First-principles data

compound	space group	case	observed	functional	remark	E<sub>form</sub> [eV atom⁻¹]
CrTa<sub>4</sub>NbGe<sub>6</sub>	#10	-	-	HSE06 hybrid DFT	-	0.04
Mg<sub>2</sub>Pb<sub>3</sub>S<sub>3</sub>Se<sub>2</sub>	#166	-	-	AM05	doubtful: it includes the strain energy of another functional's geometry	-0.85
rock-salt HgO	Fm-3m	started as I4/mmm	HgO (Pnma): formation enthalpy = -21.6 kcal/mol, or -0.468 eV/atom (291 K)	r2SCAN meta-GGA	-	-0.24
AgTeS<sub>2</sub>	#31	-	-	SCAN+rVV10	doubtful: it includes the strain energy of another functional's geometry	-0.05
V<sub>3</sub>MoGe<sub>8</sub>	#71	-	-	PET-OMat-S (machine-learned potential)	-	-0.12
Ti4InAs3	P63/mmc	-	-	SCAN	doubtful: it includes the strain energy of another functional's geometry	-0.75
CaMgO<sub>4</sub>	#2	P-1 order with 58% unlike pairs	-	HSE06 hybrid DFT	-	-1.85
HfCuSn	#62	-	-	DFT (PBEsol)	-	-0.33
K<sub>4</sub>CdAsP	#160	-	-	DFT-LDA	doubtful: it includes the strain energy of another functional's geometry	-0.39
WTi2Si2C5	R3m	-	-	HSE06 hybrid DFT	doubtful: it includes the strain energy of another functional's geometry	0.01
TiMoSe<sub>4</sub>	#35	-	-	DFT-LDA	doubtful: it includes the strain energy of another functional's geometry	-0.80
Mg<sub>6</sub>S<sub>2</sub>Se<sub>3</sub>Te	#6	-	-	PET-MAD-S 1.6 (machine-learned potential)	-	-1.45
InAl2P2As	Imm2	-	-	PET-OMAD-S (machine-learned potential)	-	-0.40
Eu<sub>3</sub>Mg<sub>4</sub>Y	#123	-	-	SevenNet-l3i5 (machine-learned potential)	-	-0.08
V<sub>3</sub>Cr<sub>2</sub>C<sub>2</sub>N<sub>3</sub>	#160	-	-	MACE-MPA-0 (machine-learned potential)	-	-0.60
Ca<sub>2</sub>SnTe<sub>3</sub>	#164	-	-	HSE06 hybrid DFT	-	-1.29
PtCu<sub>6</sub>	#148	-	-	DFT (PBEsol)	-	-0.07
FeCu<sub>7</sub>	#225	-	-	r2SCAN meta-GGA	-	0.12
SrFeAlSe4	P4/nbm	-	-	r2SCAN meta-GGA	-	-1.17
Co<sub>4</sub>PtNi<sub>4</sub>	#139	-	-	MACE-MPA-0 (machine-learned potential)	-	-0.04
Mn3FeCo4	Pmmm	-	-	PET-OMat-S (machine-learned potential)	-	-0.06
Sc<sub>6</sub>Ni<sub>2</sub>Ga<sub>3</sub>Sn	#107	-	-	MACE-MPA-0 (machine-learned potential)	-	-0.56
Nb<sub>2</sub>Mo<sub>5</sub>	#12	-	-	optB88-vdW	doubtful: it includes the strain energy of another functional's geometry	-0.09
Sr2SiCN4	C2/m	-	-	WC	doubtful: it includes the strain energy of another functional's geometry	-0.70